Simulation summary

At the r2SCAN+D3(BJ) level, NbSn2SSe5 (P3m1) shows an atomic volume of 24 Å³ per atom.
At the TASK level, YMn2C2 (I4/mmm) (spins alternating (110) planes) shows a mean density of states in a window of roughly ±0.4 eV centred on EF of 0.680 states/eV per atom and a largest on-site spin moment of 1.663 μB.